Computed values

LiH (space group Fm-3m) by r2SCAN => hydrogen 1s occupation number per atom 1.6, occupied H 1s band center relative to the valence band maximum -2.01 eV
C14H16N2O6Zn (space group P21/c) by r2SCAN+rVV10 => stiffness coefficient c11 43.6 GPa, stiffness coefficient c12 17.7 GPa, stiffness coefficient c13 26.9 GPa, stiffness coefficient c22 23.4 GPa, stiffness coefficient c23 18.2 GPa, stiffness coefficient c33 41.6 GPa
SrGe2P2 (space group P42mc, No. 105) by r2SCAN => stiffness coefficient c11 132 GPa, stiffness coefficient c12 14.1 GPa, stiffness coefficient c13 26.7 GPa, stiffness coefficient c33 106 GPa, stiffness coefficient c44 26.5 GPa, stiffness coefficient c66 16.3 GPa
KNO2 (space group P21/c, No. 14) by r2SCAN => stiffness coefficient c44 5.3 GPa, stiffness coefficient c55 5.8 GPa, stiffness coefficient c66 16.2 GPa, stiffness coefficient c15 3.4 GPa, stiffness coefficient c25 -0.2 GPa, stiffness coefficient c35 6.9 GPa
C12H8I4N2O2Ru (space group P-1, No. 2) by r2SCAN+rVV10 => volume per atom 15.8 Å³/atom
YZnInTe3 (space group Cmcm, No. 63) by r2SCAN + spin-orbit coupling => spin-orbit-induced spin splitting in the valence band 0.00 meV, valence-band spin-splitting strength αv 0.00 eV Å, conduction-band spin splitting 0.00 meV, spin-splitting parameter α of the conduction band 0.00 eV Å
Al (space group Pm-3n, No. 223) by r2SCAN => imaginary part of the interband dielectric function at 3 eV 5.4, imaginary part of the interband dielectric function at 5 eV 1.3
La2Ag2O2TeSe (space group P4mm, No. 99) by r2SCAN => band gap Eg neglecting spin-orbit coupling (r2SCAN) 1.64 eV
La2MnNiSi4 (space group Amm2, No. 38) by r2SCAN => stiffness coefficient c44 78.6 GPa, stiffness coefficient c55 69.4 GPa, stiffness coefficient c66 66.5 GPa
CsBiPdF6 (space group Cm, No. 8) by r2SCAN => volume per atom 20.0 Å³/atom
Ti2Mn2RhIrGe2 (space group P-4m2, No. 115) by r2SCAN => elastic shear modulus 117 GPa, modulus of elasticity 301 GPa, Poisson ratio 0.28, mass density 10.2 g/cm³, bulk modulus −V(∂P/∂V) 231 GPa, universal anisotropy factor AU 0.00
LiSr4Si4N8F (space group P4nc, No. 104) by r2SCAN => silicon 3p occupation number per atom 1.2, occupied Si 3p band center relative to the valence band maximum -5.11 eV, nitrogen 2p occupation number per atom 4.7, occupied N 2p band center relative to the valence band maximum -2.82 eV, fluorine 2p occupation number per atom 5.8, occupied F 2p band center relative to the valence band maximum -6.03 eV